Calculations on rhombohedral InB4N2Sb3 (R3m) with rev-vdW-DF2 yield a density of states within about 0.2 eV of the Fermi energy of 0.175 states/eV per atom.
Calculations on Al3As2Sb (Immm) with r²SCAN yield a density of states within about 0.2 eV of the Fermi energy of 0.284 states/eV per atom.
With r²SCAN, we obtain for CsCl-type plutonium monosulfide a density of states within about 0.2 eV of the Fermi energy of 0.719 states/eV per atom, an average vF of 2.335 10⁵ m/s, a spin polarisation near the Fermi level of 93.13 %, a G_VRH of 45.60 GPa, a Hill Young's modulus EH of 117.1 GPa and an elastic tensor component C11 of 151.2 GPa.
With AM05, we obtain for Y2PdMn3Sn4 (P-4m2) a density of states within about 0.2 eV of the Fermi energy of 0.876 states/eV per atom, a spin polarisation near the Fermi level of -49.89 % and a largest on-site spin moment of 3.651 μB.